Calculated properties

crystal; system; theory; remark; result
the reaction CH3C(CH3)NH* → CH3C(CH3)N* + H* on Si-terminated hexagonal MoSi2(10-11); -; r2SCAN+rVV10//rev-vdW-DF2; not checked against measurements; energy of reaction with all species adsorbed separately -0.20 eV
reaction Ru(C6H6)* → Ru(cyclo[CCHCHCHCHCH])* + H* on Ru(10-15); -; RPBE//rev-vdW-DF2; this method puts whole depositions too far uphill; energy of reaction with all species adsorbed separately 0.26 eV
formation of MoOCl4* and H* from Mo(OH)Cl4* on the Mo/N-terminated β-Mo2N(001) slab; -; rev-vdW-DF2; this method puts whole depositions too far uphill; energy of reaction with all species adsorbed separately -0.46 eV
reaction Ta(N(CH3)2)4N* + H* → Ta(N(CH3)2)3N* + HN(CH3)2* on N-terminated ε-TaN(10-11); -; r2SCAN+rVV10//rev-vdW-DF2; this method puts whole depositions too far uphill; energy of reaction with all species adsorbed separately -0.84 eV
Sc2O3 glass; reaction Sc-O + H2O → Sc-OH + H-O of one molecule with one Sc-O bond, at one 2.11 Å bond picked for a low transition state and for a low product, with the attacked Sc bonded to 6 O, and the leaving O to 4 Sc at angles of 101°, 104° and 113° to the bond; rev-vdW-DF2 on r2SCAN+rVV10 geometries; "the same calculation in r2SCAN+rVV10 missed its lab check on reaction energies; a learned potential made the glass; other bonds change too; the search is unsure in glasses with a metal; the attacked bond doesn't fully break"; ΔE_rxn (vs. free molecule + empty glass, negative = favourable) -0.70 eV
Al(111) with 0.9×10¹⁴ cm⁻² H adsorbed on the terrace; etch step *Al + *H → AlH(g) (the Al is an adatom, and takes H from the terrace), cell area 1.10 nm²; RPBE//r2SCAN+rVV10; not checked against measurements; "reaction energy including product desorption 1.27 eV; reaction energy with the products still adsorbed -0.36 eV; ΔE_des of the gaseous product 1.63 eV"
otherwise H-covered Si0.75Ge0.25(001)-2×1, strained to the lattice of Si (−1.0%); reaction Cl* + H* → HCl(g) (recombinative desorption) at the two atoms of one dimer (Si-Cl and Si-H), 2.36 nm² cell; RPBE//r2SCAN+rVV10; "not checked against measurements; one random arrangement of the alloy"; "reaction energy to the separated products 2.45 eV; ΔE_r to the adsorbed product state, prior to desorption 2.50 eV; energy of desorption of the gaseous product -0.05 eV"
m-ZrO2(-111) hydroxylated with 4.5 bridging OH nm⁻²; "reaction Zr(NMe2)4 → Zr(NMe2)3* + NMe2* (Zr(NMe2)4 = tetrakis(dimethylamido)zirconium) at a full inhibitor layer of (dimethylamino)trimethylsilane (bound by SiMe3(NMe2) + H* → SiC3H9* + C2H7N; 3.0 per nm²), supercell area of 1.33 nm²"; HSE06-D3(BJ)//r2SCAN+rVV10; "not checked against measurements; other bonds change too"; reaction energy with the products still adsorbed, referenced to the separated reactants 0.89 eV
bare Cu(111); "reaction [C2H3O2]* + MoCl5 → Cl* + [C2H3O2]MoCl4* at a full inhibitor layer of acetic acid (bound by AcOH → C2H3O2* + ½ H2; 6.7 per nm²), 1.48 nm² cell"; r2SCAN+rVV10; not checked against measurements; reaction energy with the products still adsorbed, referenced to the separated reactants -1.23 eV
CH3Cl* dissociation into CH3* + Cl* on ScSi(010) (Sc/Si termination, c < a < b setting); -; r2SCAN+rVV10//rev-vdW-DF2; "not checked against measurements; the program warned about an electronic state"; energy of reaction with all species adsorbed separately -2.85 eV
Al(CH3)3F* → Al(CH3)2F* + CH3* on Mo(321); -; optB88-vdW//rev-vdW-DF2; "this method puts whole depositions too far uphill; a bond is so stretched that an adsorbate may be little more than its pieces"; energy of reaction with all species adsorbed separately -1.22 eV
CH2CCH2* dissociation to CH2CCH* + H* at the (111) surface of iridium; -; RPBE//rev-vdW-DF2; not checked against measurements; energy of reaction with all species adsorbed separately -0.10 eV
Si(100)-(2×1) passivated with one H per dimer atom (two per dimer); "etch step (*Ge)2(*SiH)SiH + H(g) → (*Ge)(*SiH)SiH2 + *Ge• (H• breaking the Si-Ge back bond, from the Si side; Ge in place of two of the site's Si neighbours), cell area 1.18 nm²"; r2SCAN+rVV10; not checked against measurements; reaction energy with the separated reactants as the zero of energy -1.16 eV
bare a-HfO2; "reaction [C2H6N]* + MoO2Cl2 → Cl* + [C2H6N]MoO2Cl at a full inhibitor layer of (dimethylamino)trimethylsilane (bound by SiMe3(NMe2) → SiC3H9* + C2H6N*; 0.8 per nm²), supercell area of 1.19 nm²"; r2SCAN+rVV10; "not checked against measurements; one patch of a glass that a learned potential made"; E(separated products) − E(separated reactants) -0.79 eV
GeS2 glass; reaction Ge-S + HF → Ge-F + H-S of one molecule with one Ge-S bond, one typical bond, r = 2.23 Å, θ(Ge–S–Ge) = 109°, nearest neighbors of attacked Ge: 4 S, of leaving S: 2 Ge; PBE0-D3(BJ) on r2SCAN+rVV10 geometries; "the same calculation in r2SCAN+rVV10 missed its lab check on reaction energies; a learned potential made the glass"; ΔE_rxn (vs. free molecule + empty glass, negative = favourable) 0.39 eV
bare TiN(100); "reaction HBpin → C6H12BO2* + H* (by C-H scission, with the H going to the surface's N; HBpin = pinacolborane), 1.16 nm² cell"; rev-vdW-DF2//r2SCAN+rVV10; not checked against measurements; reaction energy with the products still adsorbed, referenced to the separated reactants -0.17 eV